Calculated properties

A neutral As vacancy (site 2 of 5) in monoclinic Al<sub>8</sub>P<sub>3</sub>As<sub>5</sub> (space group Pm) (32-atom host supercell) was studied in DFT (r2SCAN) (remark: doubtful: the moment doesn't fit the electron count, so bands are partly filled on this k-mesh), where its net spin moment of the cell equals 0.890 μB and its largest spin moment on one atom equals 0.078 μB.
Within DFT-PBEsol, a neutral P vacancy in tetragonal aluminum phosphide (space group I-4m2) (32-atom supercell at -2% (001) epitaxial strain) is found to have a net spin moment of the cell of 0.926 μB and a largest spin moment on one atom of 0.044 μB.
Substitutional Pb on the Sb site in schafarzikite-type zinc antimonite (1 out of 8) was studied in DFT-PBEsol (remark: doubtful), where its net spin moment of the cell equals 0.424 μB and its largest spin moment on one atom equals 0.087 μB.
Within DFT-PBEsol, Cd substituting for In (site 2 of 3) in ScIn3O6 (space group R3) (1 in 12) is found to have a net spin moment of the cell of 0.999 μB and a largest spin moment on one atom of 0.100 μB.